We ran transition-state theory on optB88-vdW//r2SCAN+rVV10 on the reaction Cl* + Hf(NMe2)4 → NMe2* + HfCl(NMe2)3 (Hf(NMe2)4 = tetrakis(dimethylamido)hafnium) on Cl-covered m-HfO$_{2}$($\bar{1}$11) (terminal: 2.3 nm⁻², bridging: 6.9 nm⁻²) (1.31 nm² supercell, gas pressure 10 Pa) (remark: r2SCAN+rVV10 missed its lab check on sticking probabilities; a lower path may exist; includes the strain of a crowded layer) and found that its log10 of the net turnover frequency in s⁻¹ at 150 °C, neglecting competing reactions is -11.8, its log10 of the net turnover frequency in s⁻¹ at 250 °C, neglecting competing reactions is -10.7, its log10 of the net turnover frequency in s⁻¹ at 350 °C, neglecting competing reactions is -9.9 and its log10 of the net turnover frequency in s⁻¹ at 450 °C, neglecting competing reactions is -9.3.